DFT results

transition-state theory on r2SCAN+rVV10 run on a-Si3N4 slab terminated by NH2 (4.3 nm⁻²) and NH (4.3 nm⁻²), reaction N-H* + Hf(NMe2)4 → N-Hf(NMe2)3* + HNMe2 (Hf(NMe2)4 = tetrakis(dimethylamido)hafnium) at a full inhibitor layer of acetylacetone (enol) (bound by Hacac + NH2* → C5H7O2* + NH3; 3.4 per nm²), less one molecule per cell,, surface cell area 1.16 nm², p = 10 Pa (remark: not checked against measurements; its edge-sharing tetrahedra may be unusually reactive; one patch of a glass that a learned potential made; the slab has a lower form; with estimated vibrations) finished: log10 of the net rate per site in s⁻¹, ignoring competing reactions (150 °C) = -20.5, log10 of the net rate per site in s⁻¹, ignoring competing reactions (250 °C) = -17.8, log10 of the net rate per site in s⁻¹, ignoring competing reactions (350 °C) = -16.0